First-principles data

| crystal | space group | method | bulk modulus B [GPa] |
|---|---|---|---|
| LiGdCu8Sb6F48 | No. 148 | r2SCAN | 20 |